Simulation summary

At the Boltzmann equation in r²SCAN+rVV10 level, Se2S [P21/c] (temperature: 300) (remark: relaxed again to a volume 9% smaller than its try's) shows a mean lattice thermal conductivity at 300 K by the Boltzmann equation in r2SCAN of 0.75 W/(m K), a mean width of the phonons, as a share of their frequency, at 300 K by the Boltzmann equation in r2SCAN of 4.20 % and a share of the lattice thermal conductivity that is tunnelling between modes at 300 K by the Boltzmann equation in r2SCAN of 14.08 %.

At the r²SCAN level, Mg2Zr6CN7 [Fm-3m] shows a bulk modulus of 240 GPa.

According to r²SCAN, 4H-germanium has a formation energy of 0.0 eV/atom.

At the r²SCAN+rVV10, at 300 K with vibrations level, LiBiSe₂ [P3̄m1, no. 164] shows a volume at 300 K with vibrations by r2SCAN of 24.74 Å³ per atom.